Computed values

A (101) slab of VWSi4 (P4/mmm, tetragonal) (t_film = 8.8 Å) was studied in vdW-DF3-opt1, where its WF equals 5.1 eV.

Within HSE06, Zn_Li (next to 1 As, 3 Li and 2 Sb) in Cs2Li4AsSb (Pmm2, orthorhombic) (1/16 substitution) is found to have a theoretical width of the largest electronic gap close to EF of 0.710 eV, a theoretical energy separation between the highest filled and lowest empty states of 0.172 eV, a M_tot per cell of 1 μ_B and a largest atomic spin magnetic moment of 0.153 μ_B.

The (11-20) surface of NaBeSb (P63/mmc) (4.1 Å film) was studied in PBEsol, where its ionization potential equals 4.4 eV.

V_Si^0 in Ti2PdSi2 (P4/mbm, tetragonal) (30-atom supercell, referenced to the pure elements) was studied in r²SCAN, where its energy of formation equals 2.6 eV.